Computed values

Compound; Symmetry; Case; Method; Remark; Result; measured
Mg4 S2 Se1 Te1; Cm, No. 8; -; PBEsol; -; conduction-band effective mass 0.23 mₑ; -
Hf1 N3 Ti1 Zr1; Imm2, No. 44; +1.6% strain along [100], no Poisson relaxation; r2SCAN; -; "average DOS within approximately ±0.2 eV of the Fermi level 0.391 states/eV per atom; E_strain 4.190 meV per atom; uniaxial stress σ (positive in tension) 7.388 GPa"; -
Mg2 S1 Te3 Zn2; Pm, No. 6; -; PET-OMAD-S (machine-learned potential); -; lowest zone-center optical phonon frequency (negative if imaginary) 32.65 cm-1; -
GeGaSbTe4; -; sheet; HSE06; -; calculated band gap 0.33 eV; -
Ag1 Au3 In1; P3m1, No. 156; under biaxial strain of -1% in the (0001) plane; LDA; -; "a 4.431 Å; c-axis length 5.614 Å; theoretical density 14.15 g/cm³; mean nearest-neighbour distance 2.706 Å; minimum first-shell distance around Au 2.682 Å; distance from Au to its farthest first-shell neighbor 3.163 Å"; -
S3 Sn1 Sr1; R3m, No. 160; -; rev-vdW-DF2; -; conduction-band effective mass 0.25 mₑ; -
S1 Se2 Te1 Zn4; P3m1, No. 156; under biaxial strain of +2.4% in the (0001) plane; r2SCAN; -; (0001) out-of-plane strain -1.309 %; -
Co1 Pd1 Pt1; I4mm, No. 107; -; MACE-MPA-0 (machine-learned potential); -; lowest zone-center optical phonon frequency (negative if imaginary) 102.9 cm-1; -
TaNbC2; R-3m; +3% uniaxial strain along [11-20]; r2SCAN; -; "average DOS within approximately ±0.2 eV of the Fermi level 0.333 states/eV per atom; average vF 7.627 10⁵ m/s"; -
HfSe2 (hafnium diselenide); -; two-dimensional crystal, keeping the HfS2 lattice; HSE03; -; electron affinity χ 4.96 eV; -
WZrTi2Si8; Amm2; -; PBE; -; average DOS within approximately ±0.4 eV of the Fermi level 0.409 states/eV per atom; -
Bi1 Sb1 Te3; -; two-dimensional crystal, in-plane εxx = εyy = -1%; PBE; -; calculated minimum direct energy gap 1.075 eV; -
ordered Hf0.5Zr0.5O2; Pc, No. 7; pressurized to 3 GPa; HSEsol; -; calculated band gap 5.30 eV; -
VTaC2; R-3m; +3% biaxial strain in the (10-10) plane; PBE; -; "c-axis length 15.34 Å; theoretical density 9.981 g/cm³; mean nearest-neighbour distance 2.155 Å; minimum first-shell distance around Ta 2.208 Å; distance from Ta to its farthest first-shell neighbor 2.242 Å; (10-10) out-of-plane strain -1.644 %"; -
Cl2 S1 Sr2; Ibam, No. 72; -; MACE-MPA-0 (machine-learned potential); -; formation energy per atom -2.30 eV per atom; -
As1 Sc3 Se1 Te5; -; two-dimensional crystal; PBEsol; doubtful; electron affinity χ 4.86 eV; -
Bi2S3 (bismuth sulfide); -; two-dimensional crystal; PBEsol; -; electron affinity χ 5.37 eV; -
Cd1 Mn2 Te3; P3m1, No. 156; -; MACE-MPA-0 (machine-learned potential); -; B0 41 GPa; -
Li2As3; C2/m; -; LDA; -; harmonic mean of the directional hole effective masses 0.481 mₑ; -
Nb2CoCu; Pm; -; PBEsol; -; "average DOS within approximately ±0.2 eV of the Fermi level 0.991 states/eV per atom; average vF 2.763 10⁵ m/s"; -
In1 O3 Sc1; R32, No. 155; under biaxial strain of +1% in the (0001) plane; revPBE; -; harmonic mean of the directional hole effective masses 1.484 mₑ; -
Nb1 O6 Sr2 Ti1; P4/mmm, No. 123; under biaxial strain of -0.5% in the (001) plane; PBEsol; -; "average DOS within approximately ±0.2 eV of the Fermi level 0.187 states/eV per atom; E_strain 0.893 meV per atom; mean in-plane normal stress in the tension-positive convention -2.127 GPa"; -
ZrSiO4 (zirconium silicate); F-43m, No. 216; under biaxial strain of -1% in the (110) plane; PBEsol; -; "theoretical density 2.188 g/cm³; mean nearest-neighbour distance 1.676 Å; minimum first-shell distance around Zr 1.932 Å; distance from Zr to its farthest first-shell neighbor 1.944 Å; (110) out-of-plane strain 1.334 %"; unstrained ZrSiO4 (zircon (high), I41/amd): density 4.68 g/cm³
CuCl (copper(I) chloride); I41/amd, No. 141; uniaxial strain ε = +2.4% along [100]; PBEsol; -; calculated minimum direct energy gap 1.429 eV; unstrained CuCl (F-43m): band gap 3.35 eV (298 K, direct)
As3 Ga2 In4 Sb3; P-4m2, No. 115; uniaxial strain ε = +2% along [110]; PET-OMAD-S (machine-learned potential); -; V/N 29.5 Å^3/atom; -
hcp silver; P63/mmc, No. 194; -; r2SCAN; without LO-TO splitting; highest phonon wavenumber at q = 0 (without LO–TO splitting) 165 cm-1; -
Ag1 Li7 O4; P-43m, No. 215; -; MACE-MPA-0 (machine-learned potential); without LO-TO splitting; highest phonon wavenumber at q = 0 (without LO–TO splitting) 580 cm-1; -
Hf1 N2 W1; P-6m2, No. 187; +1.12% [0001]/[11-20] shear strain; PBEsol; -; "average DOS within approximately ±0.2 eV of the Fermi level 0.328 states/eV per atom; average vF 2.774 10⁵ m/s; E_strain 0.710 meV per atom; shearing stress (τ) 1.882 GPa"; -
ordered Ga0.75Al0.25N; Amm2, No. 38; uniaxial strain ε = +1% along [010]; MACE-MPA-0 (machine-learned potential); -; "E_strain 0.905 meV per atom; uniaxial stress σ (positive in tension) 2.530 GPa"; -
Mg2Pb; Fm-3m; +3% uniaxial strain along [001], other dimensions held; PET-OMat-S (machine-learned potential); without LO-TO splitting; highest phonon wavenumber at q = 0 (without LO–TO splitting) 188 cm-1; -
Cd1 Cr2 O6 Si1; P-3m1, No. 164; -; PBEsol; -; "average DOS within approximately ±0.2 eV of the Fermi level 0.426 states/eV per atom; degree of spin polarisation around EF -16.05 %; highest spin magnetic moment among all atomic sites 1.890 μ_B"; -
Cd1 Cu1 O2; P4/mmm, No. 123; -; PBEsol; -; V/N 11.4 Å^3/atom; -